Calculated properties

| Formula | Symmetry | Theory | Density [g/cm^3] | Energy above the convex hull of competing phases [meV atom⁻¹] |
|---|---|---|---|---|
| MgCd2FeSn2O8 | C2 | r²SCAN+U | 6.19 | -5 |